Calculated properties

Q: What does DFT (r2SCAN) give for Ti solutes at the coherent Σ3 (112) twin, tilt axis [1-10], in bcc Mo (with 1.37 solute atoms per square nanometre) (remark: this method missed its lab check; the solute's site lies off the boundary plane)?
A: The segregation energy at the most stable site, relative to the most stable site in bulk Mo (negative = bound) is 0.13 eV.